First-principles data

Compound	Symmetry	Theory	Longitudinal sound speed of a polycrystal [km/s]	Shear sound speed of a polycrystal [km/s]	Debye temperature from the elastic constants [K]	lab value
tetragonal VPbO3	-	r2SCAN+U, from the elastic constants	4.10	2.46	323	-
wurtzite-kesterite ZnAg2SiS4	-	r2SCAN+rVV10, from the elastic constants	4.67	2.09	255	-
Ga2CuAsS2	I-4m2	r2SCAN, from the elastic constants	5.32	2.94	355	-
chalcopyrite CuAlS2	I-42d	r2SCAN+D3, from the elastic constants	6.34	3.28	412	-
AlZnON	P3m1	r2SCAN, from the elastic constants	7.98	4.30	642	-
ScB3O6	C2	r2SCAN, from the elastic constants	6.74	3.20	394	-
Ba3Lu4O9	R3	r2SCAN, from the elastic constants	4.94	2.68	350	-
GaScO3	C2/m	r2SCAN, from the elastic constants	7.45	3.92	568	-
Ga2MgSiN4	Pmn21	r2SCAN, from the elastic constants	8.55	4.90	728	-
Sm2SiO4Se	Pbcm	r2SCAN, from the elastic constants	5.50	3.09	416	-
Sc6MoO12	R-3	r2SCAN, from the elastic constants	8.14	4.30	632	-
Zn2InPN4	Pmn21	r2SCAN, from the elastic constants	7.06	3.85	564	-
ZnCa5O6	C2/m	r2SCAN, from the elastic constants	7.53	4.27	599	-
SnCdCu2Te2Se2	C2	r2SCAN+rVV10, from the elastic constants	3.77	1.87	206	-
SnRb2As2	Ibam	r2SCAN+rVV10, from the elastic constants	2.75	1.33	129	-
clausthalite (lead selenide)	-	r2SCAN, from the elastic constants	3.36	1.91	198	longitudinal speed of sound = 3220 m/s (NaCl type), transverse speed of sound = 1760 m/s (NaCl type), Debye temperature = 141 K (rock-salt)
Nb4ZnLi2O12	P1	r2SCAN, from the elastic constants	6.47	3.61	532	-
chalcopyrite AgGaSe2	I-42d	r2SCAN+rVV10, from the elastic constants	3.75	1.62	186	Debye temperature = 156 K (chalcopyrite)
β-lithium gallate	-	r2SCAN, from the elastic constants	6.22	3.46	520	transverse speed of sound = 3500 m/s (orthorhombic, class 2mm, piezoelectrically stiffened shear mode v4D)
Hf3Lu4O12	P-1	r2SCAN, from the elastic constants	5.46	2.90	412	-
ordered InSb0.75P0.25	P-43m	r2SCAN+rVV10, from the elastic constants	3.87	2.09	217	-
Pb2O(SO4)	C2/m	r2SCAN, from the elastic constants	3.05	1.47	189	-
zinc monoarsenide	Pbca	r2SCAN, from the elastic constants	4.69	2.72	333	-
Cu4Zr3Si4	Immm	r2SCAN, from the elastic constants	6.56	3.78	505	-